First-principles data

## c-C(CHCH)CHCHCHCHCH/Ru(10-11)
optB88-vdW//rev-vdW-DF2 results
remark: the same calculation in rev-vdW-DF2 missed its lab check
ΔE_f [CH4(g)/H2(g) reference]: 5.48 eV